First-principles data

[HSE] TaNbS8 (space group P422): calculated E_gap = 0.0 eV
[HSE06@PBE] Ga2CS (space group P3m1), (10-10)-plane biaxial strain: +2.4%: calculated E_gap = 1.8 eV
[HSEsol] CdMnSSe (space group Cm), shear strain of +3.6% between the [010] and [001] directions: calculated E_gap = 2.3 eV
[GGA-PBE] L10 PdZn (space group P4/mmm): calculated E_gap = 0.0 eV
[GGA-PBEsol] RuZr2NbN4 (space group Cmmm): calculated E_gap = 0.0 eV
[rev-vdW-DF2] AsAl3B2N6 (space group P3m1), at 6 GPa: calculated E_gap = 0.0 eV
[GGA-PBEsol] O2-LiCoO2 (space group P63mc) (remark: doubtful): calculated E_gap = 1.0 eV
[GGA-PBE] BaSrNb2O6 (space group P4/mmm), -2.25% biaxial strain in the (001) plane, other dimensions held: calculated E_gap = 0.0 eV
[GW (G0W0@PBE)] MgCdF4 (space group Cmmm), (010)-plane biaxial strain: +3%: calculated E_gap = 7.3 eV
[PBE0@PBE] LN-type zinc metastannate, +1% [11-20] uniaxial strain: calculated E_gap = 3.7 eV; vs measured: unstrained ZnSnO3 (R3c): band gap 3.4 eV
[r²SCAN+D3(BJ)-ATM] InGaAl2N4 (space group I-4), +2.4% [100] uniaxial strain: calculated E_gap = 2.5 eV
[GGA-PBEsol] TiSnS4 (space group P3m1), (0001)-plane biaxial strain: -1%: calculated E_gap = 0.3 eV